PET-OMat-S+D3(BJ) (machine-learned potential) predicts that wurtzite GaN in P63mc (-0.5% uniaxial strain along [11-20]) has a strain energy E_s of 0.258 meV per atom and a uniaxial stress (+ tensile, − compressive) of -1.473 GPa.
PET-MAD-S 1.6+D3(BJ) (machine-learned potential) predicts that TiSi4C5 in R3m (+2% biaxial strain in the (0001) plane, other dimensions held) has a strain energy E_s of 13.85 meV per atom and a direction-averaged in-plane stress σ_ip (positive for tension) of 9.942 GPa.
SevenNet-l3i5 (machine-learned potential) predicts that ZrN in P63/mmc, hexagonal (-1% axial strain in the [0001] direction) has a strain energy E_s of 1.504 meV per atom and a uniaxial stress (+ tensile, − compressive) of -3.934 GPa.
DFT (PBE) gives Sr3Ti2HfO9 in P4/mmm (+1.5% biaxial strain in the (001) plane) a strain energy E_s of 5.944 meV per atom and a direction-averaged in-plane stress σ_ip (positive for tension) of 5.016 GPa.
PET-OMAD-S (machine-learned potential) gives Cd4Ca4As3PCl4 in P-6m2, hexagonal (+0.5% equibiaxial strain in (0001)) a strain energy E_s of 0.557 meV per atom and a direction-averaged in-plane stress σ_ip (positive for tension) of 0.638 GPa.
MACE-MPA-0 (machine-learned potential) predicts that ordered Ge0.5625Si0.4375 in P3m1, trigonal (+1.5% equibiaxial strain in (10-10)) has a strain energy E_s of 4.967 meV per atom and a direction-averaged in-plane stress σ_ip (positive for tension) of 2.364 GPa.
DFT (PBEsol) gives baddeleyite TiO2 (+3% equibiaxial strain in (100)) a strain energy E_s of 18.51 meV per atom.
GFN1-xTB (tight binding) predicts that ordered Ge0.25Si0.75 in Cm, monoclinic (+2% axial strain in the [001] direction) has a strain energy E_s of 2.644 meV per atom and a uniaxial stress (+ tensile, − compressive) of 1.749 GPa.
PET-MAD-S 1.6+D3(BJ) (machine-learned potential) gives Mo4S5Se3 in Cm (-2.4% biaxial strain in the (100) plane) a strain energy E_s of 18.09 meV per atom and a direction-averaged in-plane stress σ_ip (positive for tension) of -6.432 GPa.
DFT (PBEsol) gives ordered InP0.8Sb0.2 in I-4m2, tetragonal (+2% strain along the [100] axis, no transverse cell relaxation) a strain energy E_s of 3.370 meV per atom and a uniaxial stress (+ tensile, − compressive) of 2.007 GPa.
PET-OMat-S (machine-learned potential) gives VRh2Sn in I4/mmm, tetragonal (+1% equibiaxial strain in (001)) a strain energy E_s of 2.490 meV per atom and a direction-averaged in-plane stress σ_ip (positive for tension) of 2.450 GPa.
PET-OMAD-S (machine-learned potential) predicts that YScPb in I4/mmm, tetragonal (under biaxial strain of -2.25% in the (001) plane, other dimensions fixed) has a strain energy E_s of 11.74 meV per atom and a direction-averaged in-plane stress σ_ip (positive for tension) of -3.325 GPa.
DFT (PBE) predicts that AgInAu2Sn in P3m1 (+1.2% biaxial strain in the (10-10) plane) (remark: doubtful) has a strain energy E_s of 0.727 meV per atom.
MACE-MPA-0 (machine-learned potential) predicts that wurtzite AlN in P63mc, hexagonal (-1% equibiaxial strain in (0001)) has a strain energy E_s of 2.967 meV per atom and a direction-averaged in-plane stress σ_ip (positive for tension) of -4.543 GPa.
DFT (PBEsol) predicts that beta-Sn3N4 in P63/m (+3% biaxial strain in the (0001) plane) has a strain energy E_s of 19.27 meV per atom and a direction-averaged in-plane stress σ_ip (positive for tension) of 6.155 GPa.
r2SCAN meta-GGA gives ordered Ge0.375Si0.625 in Amm2, orthorhombic (-1.6% axial strain in the [010] direction) a strain energy E_s of 2.794 meV per atom and a uniaxial stress (+ tensile, − compressive) of -2.670 GPa.